First-principles data

Formula, System, Functional, Remark, Result
"La-doped layered hexagonal Al0.67Sc0.33N (16.7% of cation sites, layers held flat)", "clamped to the wurtzite phase's (0001) plane at +3% biaxial strain, one quasi-random Al24Sc16La8N48 cell", r²SCAN+rVV10, -, effective coordination number of N 3.5; mean N bond length 2.007 angstrom
bare W(110), "reaction Mo(PhEt)2 → C16H19Mo* + H* (by C-H scission; Mo(PhEt)2 = bis(ethylbenzene)molybdenum), 1.13 nm² cell, gas at 10 Pa", transition-state theory on optB88-vdW//r²SCAN+rVV10, "r2SCAN+rVV10 missed its lab check on sticking probabilities; a lower, reacted state exists; crowded by its periodic images; the adsorbed molecule has a nearly broken bond", activation energy for reaction out of the adsorbed state from the Arrhenius equation at 250 °C 0.74 eV; decadic logarithm of the rate coefficient in s⁻¹ for reaction out of the adsorbed state at 250 °C 4.0
fluorite CaF2, phosphorus substitutional on fluorine, DD-RSH-CAM, the carriers may be the host's own; a charge may not be stable, most positive stable charge state 6 e
"aqueous conversion of [Mn(O2)(H2O)4]⁺ (distorted octahedral, quintet, ligand bound by 2 O) to [Mn(O2)(H2O)5]⁺ (pentagonal bipyramidal, quintet, ligand bound by 2 O)", "balanced by liquid water; ligand, in any protonation state: peroxide", PBE0-D3(BJ)/SMD//B3LYP-D4 with no outer waters, not checked against measurements; spin-contaminated, ΔG° at 25 °C 14.6 kJ mol⁻¹
gaseous SnOI2, name: diiodooxotin, PBE0-D3(BJ)//ωB97X-D3(BJ), "not checked against measurements; probably a little low, as the bonds to iodine come out too short", electron affinity (vertical) 1.79 eV; vertical electron detachment energy of the anion 3.69 eV
cyclo[CH2CH2CH2CH2CH2CH2] adsorbed on Mo/N-terminated β-Mo2N(001), -, detailed balance with unit sticking on rev-vdW-DF2, this method missed its lab check on binding energies, log10(k_des/s⁻¹) at 200 °C 8.3; log10(k_des/s⁻¹) at 300 °C 9.5; log10(k_des/s⁻¹) at 400 °C 10.3
gaseous AlBr2I, 10 Pa in 100 Pa of N2, unimolecular rate theory on ωB97M-V//PBE0-D3(BJ), this method missed its lab check on main-group rates, "upper bound on the total one-step unimolecular decomposition rate constant, as log10(k/s⁻¹), at 100 °C -30.9; upper bound on the total one-step unimolecular decomposition rate constant, as log10(k/s⁻¹), at 200 °C -21.8; upper bound on the total one-step unimolecular decomposition rate constant, as log10(k/s⁻¹), at 300 °C -15.9; upper bound on the total one-step unimolecular decomposition rate constant, as log10(k/s⁻¹), at 400 °C -11.9"
a-InGaZnO4, "O atom (bonded to 3 In; to 2 In and 1 Zn without the defect; 2.23 Å from the defect) at an O vacancy holding one H (charge +1; as H on metal; the missing O was bonded to 3 In; nearest metals In at 2.0 Å, In at 2.1 Å, In at 2.3 Å, Zn at 3.1 Å and In at 3.1 Å)", r2SCAN, such values missed their lab check; a learned potential made the glass, C_Q (e²qQ/h) of ¹⁷O 5.41 MHz; quadrupolar asymmetry 0.37
amorphous oxide of In and Ga in the atomic ratio 1:1, "O atom (bonded to 1 In and 2 Ga; 3.63 Å from the defect) at interstitial H (charge -1; as a hydroxyl; nearest metals In at 2.7 Å, In at 2.7 Å, Ga at 2.9 Å, In at 3.0 Å and In at 3.0 Å)", LAK on r²SCAN geometries, "such values missed their lab check; a learned potential made the glass; metals trap two of the electrons, and in HSE06 such forms are almost never as stable as charge +1", C_Q (e²qQ/h) of ¹⁷O 5.60 MHz
gaseous CoCl2(tmeda)⁻, "triplet, anion of: dichloro(tetramethylethylenediamine)cobalt", ωB97X-D3(BJ), -, stockholder (Hirshfeld) charge on Co -0.04 e; Hirshfeld charge per Cl atom -0.49 e; Hirshfeld charge on the tetramethylethylenediamine ligand 0.02 e; Hirshfeld spin density on Co 1.91; spin population (Hirshfeld) of each chlorine atom 0.02; Hirshfeld spin population on the tetramethylethylenediamine ligand 0.05
cation-codoped polar orthorhombic ZrO2 containing Sr (3.12% of cation sites) and Ta (6.25% of cation sites), "stress-free, one quasi-random Zr29Ta2SrO64 cell, single domain, axis 1 the long one and 3 along the polarization as counted from fluorite", PBEsol, not checked against measurements, e33 -1.54 C/m²; e31 -1.71 C/m²; e32 -1.75 C/m²; e15 -0.24 C/m²; e24 0.82 C/m²
a-SiO2 surface with OH coverage of 4.1 nm⁻², "etch step (*O)2Si(OH)2 + H2O(g) → (*O)Si(OH)3 + *OH (H2O breaking the Si-O back bond, with a neighbouring group of the surface as the proton's relay; once the site has reacted with 1 H2O), at the Si that starts bonded to O at 1.61, O at 1.63, O at 1.63 and O at 1.63 Å, whose 1.63 Å bond breaks, 1.45 nm² cell", transition-state theory on HSE06-D3(BJ)//r²SCAN+rVV10 with a ωB97M-V cluster correction, "r2SCAN+rVV10 missed its lab check on barriers; one patch of a glass that a learned potential made; one site of one small amorphous model; the surface is metastable, as it has a lower form", "log₁₀[r(1 Torr, 250 °C)/s⁻¹] for reaction from the gas phase (r per free site) -11.6; log₁₀[r(1 Torr, 600 °C)/s⁻¹] for reaction from the gas phase (r per free site) -6.5; log₁₀ of the surface reaction rate constant k (s⁻¹) from the adsorbed state at 25 °C -21.1; log₁₀ of the surface reaction rate constant k (s⁻¹) from the adsorbed state at 250 °C -7.2; log₁₀ of the surface reaction rate constant k (s⁻¹) from the adsorbed state at 600 °C 0.2"